Computed values

At the r2SCAN meta-GGA level, a LiLa₄Te₅(001) slab (I4) shows an adsorption energy of whole H2 in r2SCAN of -0.13 eV.
According to r2SCAN meta-GGA, a KIr₃O₆(0001) slab (P6₃/m) has an adsorption energy of whole H2 in r2SCAN of -0.11 eV.
According to r2SCAN meta-GGA, a Sc₂GeSe(10-14) slab (R-3m) has an adsorption energy of whole H2 in r2SCAN of -0.18 eV.
At the r2SCAN meta-GGA level, an Y₆Mg₃O₂N₂H₂Se₆(1-22) slab (P-1) shows an adsorption energy of whole H2 in r2SCAN of -0.15 eV.
At the r2SCAN meta-GGA level, a ThCoGe₂(105) slab (Immm) shows an adsorption energy of whole H2 in r2SCAN of -0.36 eV.
At the r2SCAN meta-GGA level, a B-ditantalum pentoxide(111) slab shows an adsorption energy of whole H2 in r2SCAN of -0.15 eV.
At the r2SCAN meta-GGA level, an YIrO₅(100) slab (C2/c) shows an adsorption energy of whole H2 in r2SCAN of -0.15 eV.
According to r2SCAN meta-GGA, a Rh₂BiSb(001) slab (P2₁/m) has an adsorption energy of whole H2 in r2SCAN of -0.20 eV.
According to r2SCAN meta-GGA, the (001) surface of La3Sb2Se3 (P4/nmm) has an adsorption energy of whole H2 in r2SCAN of -0.11 eV.
At the r2SCAN meta-GGA level, the (113) surface of TiGeSi (Fdd2) shows an adsorption energy of whole H2 in r2SCAN of -0.38 eV.
At the r2SCAN meta-GGA level, a SrLaAsTe(11-20) slab (R3m) shows an adsorption energy of whole H2 in r2SCAN of -0.19 eV.
At the r2SCAN meta-GGA level, a LiRhCdSn(10-10) slab (P6₃mc) shows an adsorption energy of whole H2 in r2SCAN of -0.08 eV.